{"formula": "Fe3CoNi", "case": "(11-20) surface slab, about 7 Å thick, with manganese in place of the outermost iron", "xc": "HSE06", "remark": "doubtful", "work function φ [eV]": 3.66}